Simulation summary

Within r²SCAN-D4/SMD//B3LYP-D4 with 12 explicit outer waters, the reaction of the [Al(C₃H₂O₄)(H₂O)₄]⁺ cation with the C₃H₂O₄²⁻ dianion in water to produce [Al(C₃H₂O₄)₂(H₂O)₂]⁻ plus 2 H₂O (ligand, in any protonation state: malonate) (remark: the same calculation in ωB97M-V/SMD missed its lab check; the method's mean absolute error on like measurements is 1.9 log units) is found to have a log10 K_assoc at T = 25 °C of 7.1.

Within PBE0-D3(BJ)/SMD//B3LYP-D4 with no outer waters, the anation of [NiCl(H₂O)₅]⁺ by Cl⁻ to yield [NiCl₂(H₂O)₄] and H₂O in aqueous medium (remark: the same calculation in ωB97M-V/SMD missed its lab check; the method's mean absolute error on like measurements is 8.8 log units) is found to have a log10 K_assoc at T = 25 °C of 5.8.

Within PBE0-D3(BJ)/SMD//B3LYP-D4 with no outer waters, [Pt(H₂O)₄]²⁺ + SO₄²⁻ = [Pt(SO₄)(H₂O)₃] + H₂O (aqueous) (ligand, in any protonation state: sulfate) (remark: the same calculation in ωB97M-V/SMD missed its lab check; the method's mean absolute error on like measurements is 8.8 log units) is found to have a log10 K_assoc at T = 25 °C of 16.9.

Within ωB97M-V/C-PCM//B3LYP-D4 with no outer waters, the binding of Cl⁻ to [TaCl₅(H₂O)] in water to give [TaCl₆]⁻ and H₂O (remark: the same calculation in ωB97M-V/SMD missed its lab check) is found to have a log10 K_assoc at T = 25 °C of 8.3.

Within r²SCAN-D4/SMD//B3LYP-D4 with 12 explicit outer waters, F⁻ coordination to aqueous [SiF₅(H₂O)]⁻ that releases H₂O and forms [SiF₆]²⁻ (remark: the same calculation in ωB97M-V/SMD missed its lab check; the method's mean absolute error on like measurements is 1.9 log units) is found to have a log10 K_assoc at T = 25 °C of -0.8.

ligand substitution in aqueous medium according to [Cu(H₂O)₄]⁺ + C₆H₁₂NO₄⁻ → [Cu(C₆H₁₂NO₄)(H₂O)] + 3 H₂O (ligand, in any protonation state: bicinate) was studied in ωB97M-V/SMD//B3LYP-D4 with 12 explicit outer waters plus a DLPNO-CCSD(T) correction found without them (remark: the same calculation in ωB97M-V/SMD missed its lab check; the method's mean absolute error on like measurements is 2.3 log units), where its log10 K_assoc at T = 25 °C equals 7.8.

the reaction between neutral NH₃ and the [Ag(NH₃)(H₂O)₃]⁺ cation in water that yields [Ag(NH₃)₂]⁺ and releases 3 H₂O was studied in ωB97M-V/C-PCM//B3LYP-D4 with no outer waters (remark: the same calculation in ωB97M-V/SMD missed its lab check), where its log10 K_assoc at T = 25 °C equals 7.1.

the reaction [In(H₂O)₆]³⁺ + C₄H₅NO₄²⁻ ⇌ [In(C₄H₅NO₄)(H₂O)₃]⁺ + 3 H₂O in aqueous solution (ligand, in any protonation state: L-aspartate) was studied in PBE0-D3(BJ)/SMD//B3LYP-D4 with 12 explicit outer waters (remark: the same calculation in ωB97M-V/SMD missed its lab check; the method's mean absolute error on like measurements is 2.2 log units), where its log10 K_assoc at T = 25 °C equals 15.0.